Calculated properties

compound; space group; system; functional; result
hexagonal TaMoSe4; P-6m2; neutral Mo vacancy, 24-atom supercell, referenced to the pure elements; PBE+D3(BJ); ΔEf 5.25 eV
epsilon-indium monoselenide; P-6m2; free-standing 2D crystal, 2 ML; PBE+D3(BJ); CBM effective mass 0.15 m_0
Ni2ZnGe; Fm-3m; -; LDA; DOS near EF (about ±0.4 eV) 0.519 states/eV per atom
cubic CuGaAl; F-43m; (110) slab, 12.2 Å thick film; LDA; calculated Eg 0.00 eV